Calculated properties

[rev-vdW-DF2] hexagonal Ga3B3N4Sb2 in P-6m2: E_form = 1.61 eV atom⁻¹
[MACE-MPA-0 (machine-learned potential)] orthorhombic BaSr2Zr3O9 in Cmmm (remark: without LO-TO splitting): highest Γ-point phonon frequency = 781 cm-1
[MACE-MPA-0 (machine-learned potential)] monoclinic Ta3WC4 in C2/c: Γ-point frequency of the computational cell's topmost phonon branch = 642.7 cm-1, energy measured from that of the C2/m ordering with an unlike-pair fraction of 46% = 3.811 meV atom⁻¹
[MACE-MPA-0+D3(BJ) (machine-learned potential)] rhombohedral Rb2CdSeSO6 in R3m: atomic volume = 17.0 Å^3/atom